diamond cubic silicon (space group Fd-3m), osmium interstitial (Os_i), charge 0, spin 1, about Td symmetry, nucleus: Os with 10 Si at 2.45 to 2.72 Å, part of the defect and with the most spin by PBEsol on HSE06 geometries (remark: transition-metal guests' couplings missed their lab check; much of the isotropic part may be the PAW potential's error; the PAW potential made test molecules' isotropic parts too large; the orbital term is left out, and may be large; the isotropic part lacks core polarization) → isotropic hyperfine parameter a of ¹⁸⁹Os -60.1 MHz
quartz (silica) (space group P3_221), osmium atom occupying a silicon lattice site (Os_Si), charge +1, spin 1/2, about C2 symmetry, nucleus: Os with 4 O at 1.80 to 1.83 Å, part of the defect and with the most spin by PBEsol on HSE06 geometries (remark: transition-metal guests' couplings missed their lab check; much of the isotropic part may be the PAW potential's error; the PAW potential made test molecules' isotropic parts too large; the orbital term is left out, and may be large; the isotropic part lacks core polarization) → isotropic hyperfine parameter a of ¹⁸⁹Os -311 MHz